{"compound": "Y2ScGaN", "space_group": "P4/mmm", "method": "DFT (r2SCAN)", "volume [Å³/atom]": 19.8}